| compound | symmetry | case | method | remark | result |
|---|---|---|---|---|---|
| Sr6Ni5O15 (strontium nickel oxide) | R32 | absolute temperature 600 K | r2SCAN+U | - | median mean free path of heat-carrying phonons 9.2 nm; median group speed of heat-conducting phonon modes 2.8 km/s; median τph (heat carriers) 3.0 ps |
| CaSn2Se3 (calcium tin selenide) | Immm | holes in the valence band | r2SCAN with spin–orbit coupling | The undoped crystal's own electrons and holes change the coefficient by 10 μV/K or more up to 10¹⁹ per cm³ at 900 K, and the second set's often at heavier doping and lower temperature too. Those values hang on the gap, and on giving electrons and holes the same relaxation time. r2SCAN usually makes a gap too narrow. HSE06 gives these bands a gap of 0.72 eV | absolute Seebeck coefficient S(T = 600 K) at doping level N = 1e+18 cm⁻³ 425 μV K⁻¹; absolute Seebeck coefficient S(T = 600 K) at doping level N = 1e+19 cm⁻³ 246 μV K⁻¹; absolute Seebeck coefficient S(T = 600 K) at doping level N = 1e+20 cm⁻³ 116 μV K⁻¹; absolute Seebeck coefficient S(T = 600 K) at doping level N = 1e+21 cm⁻³ 78 μV K⁻¹ |